When Be on Ga's site next to interstitial H in wurtzite GaN in P63mc (charge 0, atom: N with 1 H at 1.01 Å and 3 Ga at 1.94 Å, 1.0 Å from the defect) is calculated with r²SCAN, the ground-state Bader charge of N is -1.47 e and the change in N Bader charge relative to the perfect crystal is 0.14 e. We ran r²SCAN on r²SCAN+rVV10 geometries on an N atom (in C9H17N2Zr; bonded to 2 C and Zr; accepting an H bond from N; one of 2 alike) of the adsorbed product of the step N-H* + ZrCp(NMe2)3 → N-Zr(C5H5)(NMe2)2* + HNMe2 on (10-10) surface of AlN with one NH2 group bound to each outermost aluminum atom and one hydrogen atom to each outermost nitrogen atom (coverage 1.08 per nm²) (remark: the product may have lower forms) and found that its ground-state Bader charge of N is -1.29 e, its final-state partial charge on N from Bader analysis, including the charge of the core hole is -1.21 e, its adsorbate Bader electron gain in the core-hole state (overstates charge transfer) is 0.17 and its max–min spread in initial-state N 1s chemical shifts among like atoms is 0.20 eV. When an N atom (in C6H16NSi; bonded to 2 C and Si, and to Al of the surface) of the adsorbed product of the step SiH3* → SiH2* + H* (earlier: SiH3(NiPr2) dissociates at its bond to NiPr2) on clean (0001) face of Al2O3 in the alpha phase (coverage 0.73 per nm²) is calculated with r²SCAN on r²SCAN+rVV10 geometries (remark: the product may have lower forms), the ground-state Bader charge of N is -1.48 e, the final-state partial charge on N from Bader analysis, including the charge of the core hole is -1.31 e and the adsorbate Bader electron gain in the core-hole state (overstates charge transfer) is 0.18. We ran r²SCAN on r²SCAN+rVV10 geometries on an N atom (bonded to H and 2 Si, and to Si of the surface) of intact adsorbed SiMe3(NHSiMe3) on clean β-Si3N4(0001) slab (coverage 0.67 per nm²) (remark: the surface is metastable, as it has a lower form; at best metastable, as a reacted form is lower) and found that its ground-state Bader charge of N is -2.00 e, its final-state partial charge on N from Bader analysis, including the charge of the core hole is -1.63 e and its adsorbate Bader electron gain in the core-hole state (overstates charge transfer) is 0.19.